(OH + H)/GaN(10$\bar{1}$0) (1 OH per top Ga site, 1 H per top N site), etch step *Ga + *NH2 + HBr(g) → *Ga-Br + NH3(g) (HBr turning NH2 into NH3; once the site has reacted with 1 HBr), periodic slab with a lateral area of 0.99 nm² by r2SCAN+rVV10 (remark: other bonds change too) -> top of the slab's occupied states relative to vacuum at the end of the step, with any evolved gas removed -6.85 eV, vacuum-referenced energy of the slab's lowest unoccupied state after reaction and desorption of any volatile product -5.22 eV, dipole moment change Δμ$_z$ per cell (z pointing out of the surface, after minus before the step, any volatile product removed) -0.67 e Å
Ge(111) with a single hydrogen atom chemisorbed on each first-layer germanium atom, etch step (*Ge)GeF3 + H2O(g) → *GeH + GeF3(OH)(g) (H2O breaking the last Ge-Ge back bond; once the site has reacted with 2 HF), periodic slab with a lateral area of 1.25 nm² by r2SCAN+rVV10 (remark: its k-points omit Γ, so the gap may be too wide) -> highest occupied level of the slab relative to the vacuum level before reaction -5.44 eV, pre-reaction lowest unoccupied energy level of the slab with respect to vacuum -3.98 eV